DFT results

r2SCAN+D3(BJ) run on 2H-TaS2, lead-on-tantalum substitution, 1-in-8 replacement finished: substitutional energy = 5.25 eV
PBEsol run on SrMgSc2Au4 [R-3m, #166], tungsten-on-scandium substitution, 1-in-8 replacement finished: substitutional energy = 3.66 eV
LDA run on YCuSi [P63/mmc, #194], germanium-on-silicon substitution, 1-in-8 replacement (remark: doubtful: it includes the strain energy of another functional's geometry) finished: substitutional energy = -0.06 eV
PBEsol run on AgCu4Bi [F-43m, #216], palladium-on-copper substitution, 1-in-16 replacement finished: substitutional energy = -0.43 eV
vdW-DF3-opt1 run on SrPdSb [I41md, #109], lanthanum-on-strontium substitution, 1-in-10 replacement (remark: doubtful: it includes the strain energy of another functional's geometry) finished: substitutional energy = -0.54 eV
r2SCAN+SOC run on Ca2YAu2AgIn3 [Cm, #8], hafnium-on-calcium substitution, 1-in-6 replacement (remark: doubtful: it includes the strain energy of another functional's geometry) finished: substitutional energy = 0.89 eV
PBEsol run on Ta4NbW5 [P4/mmm], Sn substituting for Nb, 1 in 4 finished: substitutional energy = 1.60 eV
PBEsol run on Y4AsP2 [P21/m, #11], zirconium-on-yttrium substitution (next to 4 P), 1-in-16 replacement finished: substitutional energy = 0.84 eV